Relaxed structures from a DFT study of interstitial H in amorphous In-Sc oxide (In:Sc = 5:1)

They can include metastable forms and reference structures, such as a clean host or a free molecule. Learned potentials proposed many of the starting structures, and made any amorphous part.

A periodic cell (HIn50O90Sc10, charge +1), relaxed in r2SCAN:
151
Lattice="12.5252 0 0 0 12.5252 0 0 0 12.5252" pbc="T T T"
In 1.276 9.634 0.004
O 0.833 7.525 0.104
O 11.618 9.713 0.121
In 3.665 11.814 0.112
O 8.47 1.679 0.25
Sc 4.279 2.775 0.229
O 3.476 9.621 0.157
O 8.472 11.332 0.202
In 0.744 0.922 0.405
In 2.421 5.787 0.528
O 5.762 11.827 0.497
In 7.102 9.726 0.578
O 11.044 0.054 0.694
O 2.876 1.33 0.713
O 9.28 4.874 0.8
In 7.565 3.603 0.905
O 11.897 2.846 1.091
O 3.587 4.23 1.342
O 6.507 5.711 1.297
O 5.836 2.575 1.396
In 11.373 4.906 1.372
In 8.448 6.602 1.715
H 11.52 9.782 1.724
In 8.932 0.228 1.844
O 10.892 7.076 1.798
O 8.493 8.671 1.764
In 3.909 8.715 1.93
O 0.827 5.559 1.996
O 3.412 6.793 2.061
O 1.637 9.17 2.149
O 5.797 9.686 2.246
O 3.38 11.538 2.244
Sc 0.32 7.608 2.296
O 0.618 0.404 2.493
O 11.555 9.724 2.731
In 5.445 11.865 2.652
In 4.743 5.322 2.756
O 8.007 3.164 2.95
O 7.256 0.356 3.049
In 2.575 1.1 3.04
O 10.349 1.204 3.111
In 12.091 2.355 3.231
Sc 11.447 11.852 3.208
Sc 9.594 9.174 3.368
O 9.457 11.221 3.363
O 4.545 1.141 3.527
Sc 6.246 2.273 3.486
O 1.512 2.858 3.522
O 11.037 4.35 3.461
In 2.331 10.45 3.716
O 8.692 6.319 3.788
O 5.715 6.986 3.939
In 1.376 4.895 3.987
O 3.784 8.968 4.061
O 0.146 6.824 4.208
O 5.664 4.102 4.268
In 5.959 9.146 4.343
In 9.382 2.795 4.378
O 3.296 5.284 4.568
In 10.611 6.1 4.593
O 8.005 9.447 4.647
O 5.742 11.288 4.724
In 7.023 5.626 4.935
In 7.828 11.8 4.923
O 2.639 12.236 4.867
O 11.885 12.102 5.069
O 10.473 8.225 5.155
O 1.015 9.998 5.188
O 11.264 2.474 5.341
In 3.952 7.175 5.275
O 6.189 1.576 5.466
O 8.791 1.02 5.644
Sc 4.533 0.44 5.653
In 0.09 8.311 5.675
O 8.21 3.947 5.875
O 0.813 4.58 6.017
O 3.371 2.06 6.25
In 4.415 3.869 6.272
In 1.134 11.796 6.262
In 10.716 0.646 6.382
O 2.187 7.496 6.397
O 5.443 8.646 6.354
O 5.143 5.822 6.529
In 8.605 8.749 6.522
O 7.75 6.775 6.631
O 10.712 5.52 6.739
Sc 7.302 2.251 6.935
In 11.834 3.593 7.024
O 7.828 10.776 6.955
O 0.561 0.846 7.45
In 8.759 5.213 7.54
In 1.67 5.696 7.493
O 4.937 12.032 7.484
O 0.05 8.417 7.759
In 5.869 10.209 7.803
O 5.6 2.922 7.86
O 10.585 11.706 7.906
O 10.613 2.121 7.991
In 2.257 2.201 8.012
In 5.868 7.176 7.951
O 1.843 10.756 7.952
O 3.064 4.251 8.124
O 9.918 8.598 8.088
In 2.391 8.797 8.119
O 7.883 1.01 8.401
Sc 11.138 6.951 8.403
O 7.232 8.644 8.644
O 7.987 3.733 8.696
O 0.455 3.06 8.769
O 4.458 8.847 8.793
In 11.456 9.957 8.844
In 8.606 11.613 8.779
O 0.036 5.687 8.976
O 2.477 6.881 9.046
In 11.954 0.891 9.272
O 9.388 6.259 9.313
In 4.982 0.293 9.417
O 2.902 0.9 9.475
In 9.153 2.227 9.462
O 5.678 5.87 9.591
In 6.139 3.624 9.789
Sc 8.749 8.283 9.867
In 1.991 11.498 9.914
O 6.788 11.52 9.913
In 3.546 5.323 9.978
O 12.323 11.451 10.069
O 11.536 8.061 10.189
O 9.561 10.168 10.158
O 1.903 9.168 10.406
O 9.974 0.567 10.513
In 0.943 7.135 10.497
In 12.468 4.048 10.552
O 4.022 11.23 10.585
O 10.254 3.467 10.748
O 5.882 1.634 10.805
In 4.246 8.936 10.877
O 4.534 3.944 11.136
O 12.512 1.849 11.169
O 1.684 5.111 11.176
Sc 9.319 5.288 11.191
O 7.374 4.549 11.418
O 3.901 6.802 11.619
In 7.146 0.201 11.682
O 8.977 7.306 11.741
O 6.233 8.431 11.712
In 10.517 11.244 11.689
O 11.408 5.564 11.792
In 5.967 6.248 11.795
O 1.579 11.681 12.107
In 10.536 1.935 12.241
In 10.999 7.734 12.256

A periodic cell (HIn50O90Sc10, charge +1), relaxed in HSE06:
151
Lattice="12.5252 0 0 0 12.5252 0 0 0 12.5252" pbc="T T T"
O 0.831 7.537 0.089
O 11.608 9.716 0.092
In 3.644 11.814 0.118
O 3.458 9.627 0.151
O 8.442 11.318 0.223
O 8.471 1.671 0.255
Sc 4.263 2.793 0.252
In 0.747 0.918 0.399
In 2.432 5.801 0.521
O 5.716 11.891 0.51
In 7.126 9.686 0.607
O 11.021 0.054 0.682
O 2.866 1.333 0.722
O 9.276 4.887 0.805
In 7.571 3.602 0.912
O 11.87 2.858 1.089
O 3.582 4.248 1.345
O 6.516 5.718 1.306
O 5.832 2.609 1.402
In 11.38 4.917 1.363
H 11.498 9.805 1.711
In 8.444 6.575 1.763
O 10.914 7.074 1.771
O 8.498 8.634 1.795
In 8.922 0.234 1.85
In 3.903 8.747 1.925
O 0.846 5.577 1.993
O 3.486 6.817 1.985
O 1.628 9.168 2.151
O 5.798 9.702 2.243
Sc 0.32 7.599 2.284
O 3.372 11.53 2.254
O 0.604 0.421 2.482
O 11.525 9.764 2.71
In 5.434 11.877 2.651
In 4.738 5.339 2.762
O 7.244 0.361 3.045
O 8.004 3.151 2.961
In 2.557 1.098 3.053
O 10.348 1.207 3.107
In 12.072 2.376 3.216
Sc 11.438 11.877 3.225
Sc 9.593 9.196 3.387
O 9.445 11.237 3.392
O 4.529 1.145 3.532
Sc 6.231 2.28 3.488
O 1.489 2.855 3.531
O 11.07 4.37 3.451
In 2.332 10.442 3.724
O 8.701 6.261 3.812
In 1.369 4.893 3.985
O 5.724 6.985 3.964
O 3.785 8.965 4.053
O 0.142 6.837 4.205
O 5.654 4.111 4.279
In 5.954 9.144 4.339
In 9.363 2.775 4.391
O 3.281 5.333 4.51
In 10.624 6.094 4.603
O 7.996 9.426 4.653
O 5.746 11.286 4.714
In 7.019 5.615 4.945
In 7.816 11.803 4.92
O 2.638 12.231 4.876
O 10.471 8.219 5.136
O 11.894 12.133 5.079
O 0.986 10.011 5.165
O 11.238 2.484 5.342
In 3.947 7.177 5.277
O 6.188 1.573 5.467
O 8.792 1.006 5.638
Sc 4.535 0.443 5.657
In 0.09 8.318 5.667
O 8.204 3.931 5.891
O 0.813 4.599 6.018
O 3.394 2.067 6.28
In 4.437 3.865 6.316
In 1.137 11.79 6.269
In 10.707 0.642 6.391
O 2.189 7.495 6.411
O 5.439 8.639 6.351
O 5.095 5.833 6.546
In 8.58 8.729 6.525
O 7.735 6.748 6.644
O 10.707 5.504 6.74
Sc 7.302 2.244 6.938
In 11.848 3.587 7.012
O 7.809 10.755 6.951
O 0.592 0.826 7.478
In 8.762 5.198 7.547
In 1.679 5.69 7.5
O 4.968 12.031 7.49
O 0.031 8.432 7.739
In 5.855 10.189 7.778
O 5.641 2.965 7.858
O 1.898 10.74 7.929
O 10.555 11.678 7.88
O 10.652 2.104 7.995
In 2.265 2.192 8.03
In 5.857 7.166 7.962
O 3.06 4.245 8.136
O 9.909 8.582 8.072
In 2.399 8.782 8.127
O 7.928 1.009 8.378
Sc 11.147 6.951 8.4
O 7.225 8.626 8.641
O 8.013 3.729 8.726
O 0.464 3.071 8.763
O 4.463 8.841 8.803
In 11.435 9.96 8.831
In 8.589 11.603 8.759
O 0.044 5.694 8.969
O 2.478 6.871 9.05
In 11.98 0.897 9.285
O 9.405 6.248 9.303
In 4.989 0.262 9.431
In 9.183 2.214 9.45
O 2.919 0.876 9.462
O 5.676 5.861 9.598
In 6.154 3.624 9.806
Sc 8.766 8.275 9.839
In 2.003 11.48 9.893
O 6.811 11.537 9.931
In 3.552 5.313 9.986
O 12.348 11.448 10.018
O 9.565 10.172 10.143
O 11.547 8.056 10.173
O 1.912 9.162 10.401
O 10.016 0.576 10.514
In 12.47 4.057 10.543
In 0.949 7.137 10.492
O 4.017 11.223 10.595
O 5.921 1.625 10.761
O 10.252 3.463 10.753
In 4.24 8.933 10.885
O 4.514 3.902 11.121
O 0.002 1.861 11.176
O 1.679 5.123 11.18
Sc 9.321 5.292 11.194
O 7.366 4.569 11.435
O 3.914 6.791 11.598
In 7.125 0.196 11.703
O 8.993 7.321 11.699
In 10.493 11.245 11.687
O 11.403 5.559 11.787
In 5.97 6.259 11.81
O 6.209 8.432 11.755
O 1.572 11.68 12.098
In 10.537 1.933 12.236
In 11 7.735 12.239
In 1.264 9.637 12.524

A periodic cell (HIn50O90Sc10, charge -1), relaxed in r2SCAN:
151
Lattice="12.5252 0 0 0 12.5252 0 0 0 12.5252" pbc="T T T"
O 0.777 7.535 0.126
In 1.222 9.658 0.096
In 3.62 11.821 0.121
O 8.473 1.722 0.247
Sc 4.277 2.751 0.248
O 3.414 9.644 0.235
O 11.572 9.743 0.153
O 8.485 11.453 0.2
In 0.708 0.952 0.375
In 7.36 9.525 0.403
O 5.612 12.268 0.493
O 11.124 0.146 0.591
In 2.324 5.822 0.565
O 2.813 1.381 0.699
O 9.282 4.854 0.796
In 7.569 3.58 0.91
O 11.889 2.879 1.07
O 3.512 4.211 1.306
In 11.38 4.937 1.396
O 6.482 5.556 1.358
O 5.803 2.642 1.471
In 4.444 8.53 1.638
In 8.411 6.495 1.789
O 10.846 7.069 1.833
O 8.483 8.529 1.823
In 9.007 0.22 1.854
O 3.516 6.786 1.995
O 0.801 5.63 2.066
O 6.046 9.85 2.137
O 1.446 9.309 2.188
O 3.41 11.621 2.249
Sc 0.192 7.756 2.432
O 0.622 0.363 2.481
In 5.502 11.914 2.585
In 4.72 5.212 2.743
O 9.727 11.059 2.911
In 2.589 1.081 3.005
O 8.03 3.152 2.968
O 7.334 0.322 3.111
O 10.369 1.161 3.146
Sc 11.629 11.514 3.143
In 12.112 2.272 3.178
Sc 9.616 9.143 3.375
O 11.678 9.406 3.42
Sc 6.289 2.248 3.506
O 1.515 2.85 3.49
O 11.061 4.32 3.486
O 4.56 1.191 3.557
In 2.508 10.349 3.66
O 8.695 6.209 3.832
O 3.976 8.897 3.802
O 5.816 6.98 3.881
In 1.332 4.896 3.996
O 5.663 4.039 4.326
O 0.089 6.859 4.328
In 6.052 9.2 4.277
In 9.44 2.763 4.368
O 3.303 5.264 4.501
In 10.617 6.068 4.64
O 8.059 9.689 4.658
O 5.619 11.29 4.691
O 2.657 12.224 4.821
In 7.015 5.593 4.968
In 4.027 7.187 5.147
O 11.921 11.79 5.091
In 7.598 11.965 5.133
O 11.349 2.4 5.314
O 10.24 8.133 5.288
In 12.302 8.693 5.427
O 1.477 9.812 5.387
O 6.287 1.396 5.491
Sc 4.486 0.422 5.636
O 8.876 1.014 5.663
O 8.248 3.934 5.882
O 0.859 4.509 6.018
O 3.378 2.07 6.241
In 4.36 3.917 6.247
In 1.224 11.727 6.245
In 10.821 0.571 6.297
O 5.52 8.696 6.325
O 2.406 7.379 6.394
O 5.184 5.831 6.464
In 8.509 8.792 6.55
O 10.719 5.466 6.749
O 7.724 6.785 6.651
Sc 7.303 2.301 6.935
In 11.829 3.568 6.993
O 7.747 10.824 7.04
O 0.559 0.813 7.371
In 1.629 5.737 7.452
O 4.87 12.023 7.485
In 8.767 5.248 7.55
O 0.009 8.48 7.573
O 5.598 2.994 7.801
O 10.612 2.102 7.944
In 5.824 7.186 7.938
In 2.351 8.79 7.924
In 5.83 10.216 7.903
O 10.584 11.719 7.867
In 2.232 2.193 7.977
O 1.845 10.757 8.004
O 3.026 4.264 8.112
O 9.881 8.652 8.088
Sc 11.137 7.016 8.337
O 7.866 1.061 8.373
O 0.444 3.044 8.736
O 7.97 3.772 8.691
O 7.197 8.628 8.689
O 4.409 8.832 8.811
In 11.471 9.985 8.812
In 8.628 11.687 8.801
O 12.52 5.706 8.942
O 2.39 6.934 9.034
In 11.952 0.909 9.229
O 9.407 6.292 9.298
In 4.944 0.306 9.425
In 9.162 2.27 9.415
O 2.873 0.913 9.47
O 5.578 5.876 9.571
In 6.12 3.668 9.763
Sc 8.776 8.365 9.894
O 6.755 11.606 9.871
In 3.445 5.309 9.954
In 1.974 11.47 9.953
O 12.324 11.497 10.038
O 11.539 8.093 10.143
O 9.639 10.251 10.105
O 9.933 0.602 10.461
In 12.422 4.074 10.509
In 0.921 7.165 10.518
O 1.852 9.2 10.482
O 4.009 11.216 10.593
O 5.869 1.707 10.75
O 10.238 3.521 10.706
In 4.043 8.87 10.905
O 12.484 1.894 11.122
O 4.581 4.069 11.225
O 1.619 5.08 11.177
Sc 9.298 5.348 11.188
H 7.527 9.532 11.173
O 7.357 4.576 11.411
O 3.678 6.764 11.553
In 7.128 0.238 11.681
O 9.003 7.337 11.732
In 10.517 11.274 11.7
O 11.383 5.596 11.803
In 5.744 6.045 11.875
O 1.552 11.703 12.11
In 10.518 1.988 12.198
In 11.01 7.764 12.289
O 5.743 8.134 12.375

A periodic cell (HIn50O90Sc10, charge -1), relaxed in HSE06:
151
Lattice="12.5252 0 0 0 12.5252 0 0 0 12.5252" pbc="T T T"
O 0.782 7.54 0.098
In 1.214 9.658 0.081
O 11.569 9.739 0.093
In 3.61 11.816 0.122
O 3.407 9.642 0.226
O 8.476 11.466 0.223
O 8.482 1.726 0.256
Sc 4.256 2.773 0.278
In 0.71 0.929 0.365
In 7.367 9.507 0.421
O 5.585 12.299 0.505
O 11.137 0.148 0.565
In 2.324 5.837 0.566
O 2.803 1.379 0.706
O 9.271 4.872 0.805
In 7.574 3.583 0.921
O 11.861 2.895 1.071
O 3.499 4.229 1.321
In 11.378 4.949 1.394
O 6.483 5.564 1.368
O 5.8 2.669 1.475
In 4.444 8.545 1.625
In 8.403 6.483 1.823
O 10.859 7.072 1.8
O 8.48 8.511 1.84
In 8.987 0.237 1.871
O 3.553 6.794 1.956
O 0.804 5.65 2.07
O 6.038 9.852 2.132
O 1.429 9.304 2.169
O 3.401 11.615 2.252
Sc 0.168 7.768 2.437
O 0.61 0.373 2.476
In 5.486 11.915 2.587
In 4.718 5.23 2.749
O 9.712 11.085 2.928
In 2.573 1.075 3.015
O 8.03 3.116 2.973
O 7.311 0.319 3.112
O 10.378 1.158 3.14
In 12.097 2.294 3.162
Sc 11.606 11.559 3.177
Sc 9.602 9.175 3.383
O 11.652 9.432 3.415
Sc 6.272 2.252 3.507
O 1.496 2.846 3.497
O 11.065 4.329 3.482
O 4.546 1.189 3.559
In 2.495 10.337 3.644
O 8.694 6.161 3.846
O 3.968 8.895 3.797
O 5.816 6.983 3.906
In 1.337 4.895 3.987
O 5.657 4.049 4.327
O 0.059 6.878 4.323
In 6.036 9.199 4.277
In 9.43 2.75 4.378
O 3.294 5.297 4.477
In 10.613 6.061 4.651
O 8.037 9.677 4.665
O 5.617 11.289 4.689
O 2.66 12.219 4.826
In 7.005 5.591 4.983
O 11.922 11.828 5.109
In 7.58 11.967 5.138
In 4.02 7.189 5.156
O 11.325 2.406 5.321
O 10.22 8.135 5.274
O 1.429 9.829 5.339
In 12.275 8.699 5.42
O 6.282 1.398 5.493
Sc 4.484 0.422 5.636
O 8.875 0.997 5.649
O 8.238 3.922 5.896
O 0.846 4.543 6.008
In 1.23 11.718 6.247
In 10.809 0.575 6.318
O 3.401 2.078 6.265
In 4.384 3.913 6.282
O 5.508 8.68 6.32
O 2.414 7.384 6.418
O 5.166 5.834 6.473
In 8.5 8.777 6.548
O 7.719 6.767 6.665
O 10.707 5.453 6.75
Sc 7.302 2.297 6.939
In 11.844 3.568 6.983
O 7.725 10.803 7.036
O 0.589 0.794 7.396
In 1.644 5.728 7.455
O 4.914 12.026 7.492
In 8.767 5.236 7.559
O 12.509 8.513 7.56
O 5.632 3.026 7.806
O 10.541 11.689 7.842
In 5.806 10.187 7.858
O 10.654 2.09 7.953
In 2.244 2.18 7.99
In 5.82 7.172 7.951
In 2.356 8.772 7.956
O 1.957 10.75 7.963
O 3.028 4.259 8.121
O 9.864 8.635 8.087
Sc 11.141 7.019 8.343
O 7.907 1.059 8.353
O 0.461 3.057 8.725
O 7.995 3.761 8.714
O 7.183 8.618 8.687
O 4.42 8.817 8.821
In 11.44 9.991 8.805
In 8.606 11.673 8.786
O 0.002 5.709 8.927
O 2.394 6.915 9.041
In 11.984 0.919 9.245
O 9.415 6.282 9.294
In 4.965 0.279 9.438
In 9.193 2.254 9.405
O 2.902 0.896 9.456
O 5.574 5.86 9.576
In 6.138 3.667 9.781
Sc 8.771 8.36 9.881
In 2 11.456 9.92
O 6.789 11.633 9.912
In 3.449 5.295 9.967
O 12.37 11.495 9.963
O 11.556 8.084 10.125
O 9.637 10.253 10.099
O 9.981 0.612 10.463
In 12.428 4.08 10.5
In 0.927 7.162 10.509
O 1.873 9.191 10.461
O 4.016 11.213 10.602
O 5.898 1.701 10.721
O 10.242 3.515 10.707
In 4.045 8.86 10.907
O 12.509 1.91 11.127
O 4.58 4.052 11.232
O 1.618 5.085 11.179
Sc 9.304 5.346 11.193
H 7.556 9.545 11.202
O 7.353 4.592 11.426
O 3.692 6.753 11.549
In 7.115 0.247 11.708
O 9.021 7.342 11.7
In 10.475 11.274 11.712
O 11.38 5.586 11.8
In 5.744 6.046 11.886
O 1.558 11.694 12.09
In 10.528 1.987 12.192
In 11.016 7.758 12.265
O 5.744 8.137 12.364

A periodic cell (HIn50O90Sc10, charge +1), relaxed in r2SCAN:
151
Lattice="12.5252 0 0 0 12.5252 0 0 0 12.5252" pbc="T T T"
In 1.214 9.672 0.117
O 8.432 11.362 0.111
In 3.635 11.823 0.147
O 8.454 1.69 0.181
Sc 4.247 2.795 0.214
O 0.751 7.575 0.172
O 3.444 9.646 0.194
O 11.52 9.784 0.232
In 0.698 0.958 0.397
O 5.718 11.92 0.5
O 11.069 0.161 0.562
In 2.345 5.84 0.584
In 7.135 9.713 0.555
O 2.841 1.355 0.721
O 9.258 4.862 0.801
In 7.553 3.582 0.854
O 11.829 2.849 1.125
O 3.535 4.241 1.313
O 6.472 5.655 1.27
O 5.817 2.597 1.403
In 11.35 4.933 1.422
H 10.15 10.464 1.608
In 8.386 6.551 1.716
In 8.98 0.289 1.788
O 8.411 8.592 1.786
O 10.808 7.136 1.879
In 3.948 8.704 1.916
O 0.774 5.615 2.073
O 3.447 6.784 2.085
O 1.634 9.221 2.237
O 5.824 9.715 2.22
O 3.385 11.564 2.288
Sc 0.206 7.737 2.447
O 9.815 10.854 2.444
O 0.63 0.327 2.496
In 5.467 11.861 2.642
In 4.767 5.266 2.714
O 8.122 2.91 2.847
In 2.589 1.101 3.014
O 7.358 0.189 3.09
O 10.415 0.907 3.214
In 12.063 2.257 3.207
Sc 11.64 11.622 3.204
Sc 9.641 8.913 3.382
O 11.705 9.417 3.435
O 4.57 1.162 3.534
Sc 6.29 2.239 3.459
O 1.477 2.839 3.473
O 10.973 4.282 3.486
O 8.705 6.341 3.789
In 2.444 10.424 3.813
O 5.788 6.991 3.898
In 1.376 4.884 4.005
O 3.895 8.944 4.04
O 5.765 4.067 4.205
O 0.088 6.831 4.326
In 6.068 9.171 4.306
In 9.409 2.738 4.4
O 3.349 5.203 4.536
O 8.14 9.714 4.584
In 10.613 6.02 4.659
O 5.605 11.271 4.73
O 2.612 12.283 4.875
In 7.038 5.635 4.959
O 11.9 11.797 5.132
In 4.029 7.138 5.194
In 7.561 11.977 5.166
O 11.325 2.377 5.301
O 10.258 8.085 5.296
In 12.312 8.657 5.443
O 6.286 1.412 5.458
O 1.437 9.845 5.509
Sc 4.478 0.45 5.66
O 8.857 1.019 5.681
O 8.245 3.941 5.848
O 0.87 4.512 6.03
O 3.368 2.091 6.248
In 10.79 0.57 6.343
In 4.347 3.933 6.269
O 5.661 8.692 6.346
In 1.189 11.776 6.328
O 2.395 7.364 6.406
O 5.238 5.814 6.47
In 8.508 8.805 6.531
O 7.771 6.784 6.649
O 10.732 5.436 6.763
Sc 7.286 2.298 6.942
In 11.855 3.539 6.986
O 7.762 10.82 7.018
O 0.53 0.881 7.392
In 8.775 5.227 7.549
In 1.624 5.741 7.494
O 4.854 12.029 7.478
O 0.011 8.429 7.585
O 5.574 2.954 7.805
O 10.609 2.11 7.944
In 5.865 7.197 7.939
In 2.341 8.809 7.906
In 5.854 10.235 7.92
O 10.578 11.685 7.879
In 2.247 2.244 8.012
O 3.045 4.301 8.13
O 9.897 8.643 8.069
O 1.684 10.738 8.08
Sc 11.145 7 8.318
O 7.851 1.044 8.381
O 7.937 3.757 8.663
O 7.217 8.637 8.707
O 0.445 3.08 8.767
O 4.39 8.874 8.753
In 11.491 9.974 8.8
In 8.621 11.665 8.799
O 0.007 5.739 8.988
O 2.41 6.971 9.066
In 11.968 0.952 9.261
O 9.416 6.279 9.298
In 4.906 0.313 9.409
In 9.148 2.275 9.404
O 2.832 0.9 9.461
O 5.614 5.893 9.572
In 6.088 3.658 9.762
Sc 8.8 8.312 9.844
O 6.725 11.53 9.841
In 3.482 5.385 9.993
In 1.946 11.471 9.999
O 9.55 10.216 10.136
O 12.274 11.506 10.085
O 11.517 8.125 10.163
O 9.958 0.62 10.432
In 12.447 4.126 10.531
In 0.915 7.226 10.526
O 1.851 9.223 10.532
O 3.991 11.253 10.61
O 10.243 3.534 10.688
O 5.85 1.655 10.768
In 4.134 8.943 10.867
O 4.478 3.952 11.104
O 12.509 1.935 11.159
O 1.637 5.184 11.207
Sc 9.315 5.348 11.186
O 7.354 4.588 11.384
In 7.095 0.2 11.639
O 3.853 6.825 11.638
In 10.555 11.295 11.614
O 8.982 7.351 11.729
O 6.143 8.444 11.748
O 11.373 5.606 11.846
In 5.93 6.278 11.774
In 10.518 2.008 12.165
O 1.541 11.704 12.158
In 10.988 7.793 12.303

A periodic cell (HIn50O90Sc10, charge +1), relaxed in HSE06:
151
Lattice="12.5252 0 0 0 12.5252 0 0 0 12.5252" pbc="T T T"
In 1.212 9.669 0.107
O 8.372 11.334 0.124
O 8.459 1.672 0.195
O 0.751 7.582 0.153
O 3.437 9.657 0.19
O 11.516 9.782 0.192
In 3.601 11.836 0.15
Sc 4.22 2.817 0.254
In 0.689 0.953 0.396
O 11.065 0.155 0.527
O 5.629 12.101 0.519
In 2.348 5.858 0.586
In 7.194 9.626 0.577
O 2.807 1.37 0.738
O 9.256 4.865 0.807
In 7.56 3.571 0.856
O 11.808 2.854 1.125
O 3.519 4.264 1.331
O 6.473 5.662 1.283
O 5.806 2.652 1.418
In 11.36 4.939 1.421
H 10.21 10.473 1.595
In 8.968 0.266 1.781
In 8.378 6.495 1.787
O 8.425 8.527 1.821
O 10.831 7.128 1.864
In 3.952 8.733 1.909
O 3.501 6.809 2.031
O 0.787 5.631 2.081
O 1.626 9.219 2.226
O 5.835 9.742 2.194
O 3.375 11.563 2.294
O 9.838 10.85 2.417
O 0.614 0.333 2.493
Sc 0.2 7.739 2.455
In 5.46 11.882 2.628
In 4.766 5.287 2.721
O 8.1 2.936 2.873
In 2.571 1.099 3.025
O 7.354 0.194 3.086
O 10.41 0.911 3.187
In 12.042 2.272 3.2
Sc 11.634 11.648 3.228
Sc 9.65 8.931 3.393
O 11.694 9.428 3.439
O 4.554 1.172 3.537
Sc 6.271 2.256 3.461
O 1.453 2.832 3.487
O 10.985 4.289 3.48
O 8.705 6.264 3.829
In 2.44 10.423 3.806
O 5.794 6.999 3.923
In 1.381 4.877 4.003
O 3.897 8.949 4.026
O 5.743 4.08 4.219
O 0.072 6.842 4.328
In 6.059 9.182 4.299
In 9.39 2.731 4.406
O 3.337 5.243 4.525
O 8.129 9.696 4.58
In 10.622 6.008 4.672
O 5.606 11.276 4.71
O 2.615 12.279 4.883
In 7.019 5.625 4.985
O 11.903 11.842 5.141
In 4.03 7.155 5.207
In 7.541 11.989 5.166
O 11.298 2.385 5.302
O 10.247 8.081 5.28
In 12.298 8.653 5.442
O 6.283 1.411 5.458
O 1.39 9.864 5.461
Sc 4.475 0.455 5.657
O 8.86 1.004 5.66
O 8.234 3.926 5.868
O 0.857 4.541 6.028
O 3.386 2.1 6.273
In 4.353 3.941 6.295
O 5.645 8.685 6.341
In 1.193 11.767 6.329
In 10.776 0.573 6.358
O 2.409 7.377 6.436
O 5.215 5.827 6.482
In 8.495 8.787 6.521
O 7.761 6.766 6.666
O 10.722 5.423 6.767
Sc 7.281 2.298 6.946
In 11.864 3.538 6.977
O 7.741 10.798 7
O 0.554 0.857 7.42
In 1.64 5.738 7.497
O 4.891 12.034 7.475
In 8.774 5.216 7.559
O 12.516 8.461 7.58
O 5.604 3.004 7.795
O 10.532 11.646 7.84
O 10.645 2.099 7.949
In 2.358 8.791 7.95
In 5.841 10.217 7.896
In 2.256 2.234 8.025
In 5.86 7.189 7.955
O 1.815 10.741 8.043
O 3.04 4.296 8.139
O 9.881 8.616 8.055
O 7.896 1.038 8.349
Sc 11.153 6.997 8.329
O 7.96 3.746 8.687
O 7.21 8.626 8.706
O 0.455 3.087 8.76
O 4.409 8.859 8.777
In 11.445 9.97 8.782
In 8.596 11.65 8.773
O 0.018 5.74 8.978
O 2.412 6.952 9.079
In 11.998 0.972 9.275
O 9.428 6.267 9.296
In 4.91 0.285 9.413
In 9.172 2.259 9.391
O 2.847 0.886 9.454
O 5.61 5.878 9.582
In 6.1 3.655 9.773
Sc 8.806 8.302 9.823
O 6.735 11.53 9.844
In 3.486 5.368 10.01
In 1.959 11.455 9.976
O 12.29 11.498 10.024
O 9.553 10.219 10.12
O 11.527 8.115 10.15
O 10.001 0.63 10.427
In 12.45 4.132 10.525
In 0.92 7.225 10.523
O 1.864 9.217 10.522
O 3.989 11.251 10.621
O 5.909 1.644 10.694
O 10.239 3.529 10.693
In 4.142 8.942 10.88
O 4.469 3.913 11.107
O 12.521 1.949 11.164
O 1.634 5.19 11.215
Sc 9.318 5.35 11.196
O 7.35 4.602 11.403
O 3.866 6.816 11.626
In 10.572 11.299 11.579
In 7.064 0.182 11.65
O 9 7.368 11.694
O 11.371 5.597 11.847
In 5.931 6.273 11.789
O 6.14 8.428 11.779
O 1.527 11.702 12.14
In 10.518 2.006 12.161
In 10.99 7.787 12.294
